bixbyite-structure In2O3(111) surface hydroxylated with 3.4 bridge-bonded OH per nm², reaction O-Sn(tBu)(NMe2)2* + H2O → O-Sn(tBu)(NMe2)(OH)* + HNMe2 (co-reactant's ligand exchange; following O-H* + Sn(tBu)(NMe2)3 → O-Sn(tBu)(NMe2)2* + HNMe2; the grafted Sn is bonded to one O of the surface), 1.78 nm² cell / HSE06-D3(BJ)//r2SCAN+rVV10 (remark: r2SCAN+rVV10 missed its lab check on barriers; a higher saddle may lie on the way) / activation energy from the adsorbed state: 1.23 eV / transition-state energy relative to the separated reactants: 0.48 eV / reverse barrier height with respect to the products in their adsorbed state: 0.56 eV
Pca2_1 HfO2 (100) slab in vacuum (6 cation layers), polar axis c, 1×2 cell, bare, doped with 1 Ce for Hf per 51 Å² cell, dopants in the middle layers / r2SCAN+rVV10 (remark: not checked against measurements) / ECN_av(Ce): 6.6 / mean cerium bond length ⟨d⟩: 2.256 Å / average Bader charge of Ce: 2.39 e / bond-vector change averaged over bonds far from the dopants: 0.02 Å
reaction Ir(EtCp)(CO)2* → Ir(CO)2* + (EtCp)* on Ir(111) precovered with 1.9 (EtCp) per nm², 1.61 nm² cell / harmonic transition-state theory on RPBE//rev-vdW-DF2 (remark: an adsorbate's ring lies on the surface, and has nearly left its metal; the barrier may be too high, as the path starts above the reactants' lowest state; may be too fast, as any rise to the separated fragments isn't counted; the reactant is unbound in this method, so this means little) / base-10 logarithm of the forward reaction rate constant in s⁻¹ at 200 °C: 5.0 / base-10 logarithm of the forward reaction rate constant in s⁻¹ at 300 °C: 6.5 / base-10 logarithm of the forward reaction rate constant in s⁻¹ at 400 °C: 7.6
monoclinic HfO2(010) sandwiched between W(110) electrodes, added O atom (bonded to 5 W at 1.93 to 2.31 Å; 2.5 Å into the electrode from the electrode's outer plane) at interstitial O (2.5 Å into the electrode from the electrode's outer plane) in a stack / r2SCAN ΔSCF (remark: atoms' shifts narrowly missed their lab check; one small model of the interface; the shift's zero is unsure by a few tenths of an eV; includes this model's interface dipole) / O 1s binding energy minus its mean over atoms 3 to 5.5 Å from the metal in monoclinic HfO2(010) without the defect: 1.28 eV
ordered In0.25Al0.75As (P-43m), platinum on the aluminum site (Pt(Al)), an ordered alloy / r²SCAN (remark: this charge state isn't settled) / Q_Bader(Pt), q = -1: -0.38 e
w-aluminum nitride, germanium–zirconium complex (Ge(Al)–Zr(Al)), charge -1, spin 1/2, about Cs symmetry, nucleus: Al with 4 N at 1.88 to 1.90 Å, 5.3 Å from the atom with the most spin, mean of 2 alike / r2SCAN on HSE06 geometries / ²⁷Al quadrupolar coupling constant: 1.56 MHz / net unpaired spin inside the atomic Voronoi polyhedron: 0.003 electrons
reaction Cu(cyclo[CH2CH2CHCHCH2CHCHCH])* → Cu* + cyclo[CH2CH2CHCHCH2CHCHCH]* on Al/Cu-terminated η2-CuAl(001) (axes b < c < a) / optB88-vdW//rev-vdW-DF2 (remark: the same calculation in rev-vdW-DF2 missed its lab check; the saddle has no imaginary mode on a rigid slab) / E_TS − E_IS, with the adsorbed reactant as initial state: 0.16 eV
amorphous InGaZnO4 (cooled at 3 K/ps), O atom (bonded to 2 In and 2 Zn at 1.92 to 2.21 Å), defect-free, quenched sample 6 / HSE06 on r2SCAN geometries (remark: such values missed their lab check; a learned potential made the glass) / ¹⁷O quadrupolar coupling constant C_Q: 2.39 MHz